Calculated properties

We ran RPBE on diffusion of the Ni self-interstitial along the Σ7 (321)[-111] symmetric tilt grain boundary in CsCl-type NiAl (remark: not checked against measurements) and found that its migration activation energy E_a,m parallel to [-111] is 0.50 eV.

We ran scalar-relativistic CCSD(T) on the lithium–strontium neutral-atom pair in isolation (lowest electronic state found, relative to the separate atoms) (remark: not checked against measurements) and found that its interatomic potential energy U(r) at r = 2 Å is 2.509 eV, its interatomic potential energy U(r) at r = 2.2 Å is 1.728 eV, its interatomic potential energy U(r) at r = 2.4 Å is 1.151 eV, its interatomic potential energy U(r) at r = 2.6 Å is 0.580 eV, its interatomic potential energy U(r) at r = 2.8 Å is 0.197 eV and its interatomic potential energy U(r) at r = 3 Å is -0.040 eV.